Calculated properties

1. Ga3Al2P3Sb2 (space group Imm2): r2SCAN+D3(BJ) calculated band-gap energy 0.63 eV
2. Fe2CoNi5 (space group P2/m): PBEsol+DMFT calculated band-gap energy 0.00 eV